Computed values

Formula	Space group	Theory	Calculated direct gap Eg^dir [eV]	D_calc [g/cc]	E_hull (compound itself excluded from the hull) [meV atom⁻¹]
BaZnOSe	Cmcm	HSE06	2.96	5.89	45
LiAlP2Se6	P-31c	HSE06+D3	2.88	4.40	-73